Computed values

| Crystal | Symmetry | Functional | Main component V_zz of the EFG tensor at Zn [×10²¹ V/m²] | η of the EFG at Zn | Magnitude of the Zn quadrupole coupling constant [MHz] | max. NQR freq. (Zn) [MHz] |
|---|---|---|---|---|---|---|
| Ca2ZnAl7 | P4mm | r2SCAN | -2.06 | 0.00 | 6.08 | 1.83 |